Calculated properties

Within SevenNet-0 (machine-learned potential), Sn5S2Te3 in Cm (+2% biaxial strain in the (001) plane) is found to have a mean atomic volume of 30.6 A^3/atom.

Ti$_{6}$In$_{2}$O in Fm$\bar{3}$m was studied in LDA, where its mean atomic volume equals 15.2 A^3/atom.